Simulation summary

Mo(CH2CHCH2)4* → Mo(CH2CHCH2)3(CH2CHCH)* + H* on Mo(110) already carrying 11.4 × 10¹⁴ O adatoms/cm², slab area 1.75 × 10⁻¹⁴ cm² per cell by harmonic transition-state theory on RPBE//rev-vdW-DF2 (remark: the layer has a lower arrangement that the search missed; the layer rearranges into a higher form than its reference, and a lower one may exist; a lower path may have been missed; may be too fast, as any rise to the separated fragments isn't counted) -> log10 of the reaction probability per collision from the gas (300 °C, if the layer doesn't block it) -24.2
CoCl2(10-14) with a single extra CoCl2 formula unit, reaction Co* + PEt3(g) → Co(PEt3)* at the added Co atom (originally bonded to 4 Cl), periodic surface cell, 1.49 nm² in area by rev-vdW-DF2//r²SCAN+rVV10 (remark: not checked against measurements) -> reaction energy of the ligand's uptake -2.20 eV